{"compound": "Fe2Ga2S5(0001) surface", "space_group": "P6_3/mmc, No. 194", "system": "outermost layer S, subsurface Ga", "method": "r²SCAN+rVV10", "site-projected magnetic moment of the outermost Fe atoms [Bohr magnetons]": 3.28}